First-principles data

Calculations on one N atom replacing one O atom in amorphous In-Ga-Zn oxide (In:Ga:Zn atomic ratio 3:1:2) (charge -1, as a nitride ion, with N bonded to In at 2.07 Å, In at 2.07 Å, In at 2.10 Å) with r2SCAN (remark: a learned potential made the glass; in a larger cell the conduction band may take its electrons) yield a harmonic frequency of the defect's highest localized mode with the host clamped of 663 1/cm and a q_Bader of that N of -1.42 e.
Calculations on one F atom replacing one O atom in amorphous In-Ga-Zn oxide (In:Ga:Zn atomic ratio 2:1:1) (charge -1, as a fluoride ion, with two electrons trapped near it, with F bonded to In at 2.30 Å, In at 2.39 Å, In at 2.54 Å) with r2SCAN (remark: a learned potential made the glass; in a larger cell the conduction band may take its electrons; the ion has left its site, so it's more like an interstitial near a neutral vacancy) yield a harmonic frequency of the defect's highest localized mode with the host clamped of 288 1/cm and a q_Bader of that F of -0.83 e.
With r2SCAN, we obtain for the Cl_O defect in a-In-Ga-O (In/Ga = 1/1) (charge -1, as a chloride ion, with two electrons trapped near it, with Cl bonded to In at 2.72 Å, In at 2.94 Å, In at 3.00 Å) (remark: a learned potential made the glass; the ion has left its site, so it's more like an interstitial near a neutral vacancy) a harmonic frequency of the defect's highest localized mode with the host clamped of 232 1/cm and a q_Bader of that Cl of -0.71 e.
With r2SCAN, we obtain for one F atom replacing one O atom in amorphous In-Ga-Zn oxide (In:Ga:Zn atomic ratio 1:1:4) (q = +1, fluoride, d(F–Ga) = 1.95 Å, d(F–Zn) = 2.06 Å, 2.18 Å) (remark: a learned potential made the glass) a harmonic frequency of the defect's highest localized mode with the host clamped of 354 1/cm and a q_Bader of that F of -0.79 e.
With r2SCAN, we obtain for an interstitial H2O (molecular or as 2 OH) in a-In-Ga-Zn-O with In:Ga:Zn = 3:2:1 (charge 0, as two hydroxyls, with O bonded to Ga at 1.92 Å, In at 2.19 Å, In at 2.40 Å, and O bonded to In at 2.07 Å, In at 2.13 Å) (remark: a learned potential made the glass) a harmonic frequency of the defect's highest localized mode with the host clamped of 3531 1/cm and an average Bader charge of those O atoms of -1.28 e.
Calculations on the Cl_O defect in a-In-Zn-O (In/Zn = 1/5) (charge +1, as a chloride ion, with Cl bonded to Zn at 2.37 Å, Zn at 2.42 Å, Zn at 2.42 Å, Zn at 2.51 Å, Zn at 2.84 Å) with r2SCAN (remark: a learned potential made the glass) yield a harmonic frequency of the defect's highest localized mode with the host clamped of 267 1/cm and a q_Bader of that Cl of -0.65 e.
Calculations on chlorine interstitial defect in amorphous In-Ga-Zn oxide of metal composition In:Ga:Zn = 10:1:1 (charge -1, as a chloride ion, with Cl bonded to Ga at 2.30 Å, In at 2.79 Å, In at 2.90 Å, In at 2.93 Å) with r2SCAN (remark: a learned potential made the glass) yield a harmonic frequency of the defect's highest localized mode with the host clamped of 286 1/cm and a q_Bader of that Cl of -0.67 e.
With r2SCAN, we obtain for one F atom replacing one O atom in amorphous In-Ga-Zn oxide (In:Ga:Zn atomic ratio 5:1:6) (charge -1, as a fluoride ion, with two electrons trapped near it, with F bonded to Zn at 2.07 Å, Zn at 2.21 Å, In at 2.27 Å) (remark: a learned potential made the glass; in a larger cell the conduction band may take its electrons) a harmonic frequency of the defect's highest localized mode with the host clamped of 361 1/cm and a q_Bader of that F of -0.82 e.
Calculations on the F_O defect in a-In-Ga-O (In/Ga = 3/1) (charge -1, as a fluoride ion, with two electrons trapped near it, with F bonded to In at 2.24 Å, In at 2.26 Å, In at 2.31 Å) with r2SCAN (remark: a learned potential made the glass; in a larger cell the conduction band may take its electrons) yield a harmonic frequency of the defect's highest localized mode with the host clamped of 326 1/cm and a q_Bader of that F of -0.80 e.
With r2SCAN, we obtain for F on O's site in amorphous In-Ga-Zn oxide (In:Ga:Zn = 2:2:1) (charge +1, as a fluoride ion, with F bonded to Ga at 1.90 Å, Ga at 1.98 Å, In at 2.52 Å) (remark: a learned potential made the glass) a harmonic frequency of the defect's highest localized mode with the host clamped of 474 1/cm and a q_Bader of that F of -0.80 e.
With r2SCAN, we obtain for F on O's site in amorphous In2O3 (charge +1, as a fluoride ion, with F bonded to In at 2.23 Å, In at 2.26 Å, In at 2.56 Å) (remark: a learned potential made the glass) a harmonic frequency of the defect's highest localized mode with the host clamped of 351 1/cm and a q_Bader of that F of -0.82 e.
Calculations on O interstitial in amorphous InGaZnO₄ (charge -2, as an oxide ion, with O bonded to Ga at 1.98 Å, In at 2.09 Å, Zn at 2.09 Å, In at 2.38 Å) with r2SCAN (remark: a learned potential made the glass) yield a harmonic frequency of the defect's highest localized mode with the host clamped of 520 1/cm and a q_Bader of that O of -1.30 e.